Task: estimate the RPBE result for C diffusion along the Σ11 symmetric tilt grain boundary of fcc Cu with boundary plane (113) and tilt axis [1-10] (remark: the same calculation in r2SCAN missed its lab check).
Answer: ΔE_sub of C relative to the most stable C state there 0.86 eV and ΔE(C_i) relative to the most stable C state there 0.00 eV

Q: What does DFT-r2SCAN give for in-plane C diffusion at the Cu(111)/TiN(111) coincidence interface (N-terminated TiN) (surface cell ratio 4:3, misorientation 30°, ε1 = -2.4% and ε2 = -2.4% in TiN) (remark: this method missed its lab check; an idealized interface)?
A: The ΔE_sub of C relative to the most stable C state there is 0.00 eV and the ΔE(C_i) relative to the most stable C state there is 0.03 eV.

Task: estimate the DFT-PBEsol result for C diffusion along the coincidence interface of Mo(110) with N-terminated wurtzite AlN(000-1) (surface cell ratio 6:5, misorientation 19.5°, ε1 = 1.4% and ε2 = -0.6% in AlN) (remark: the same calculation in r2SCAN missed its lab check; an idealized interface).
Answer: ΔE_sub of C relative to the most stable C state there 0.00 eV

Task: estimate the r2SCAN+rVV10 result for diffusion of carbon in bulk ruthenium (remark: the same calculation in r2SCAN missed its lab check).
Answer: ΔE_sub of C relative to the most stable C state there 2.03 eV and ΔE(C_i) relative to the most stable C state there 0.00 eV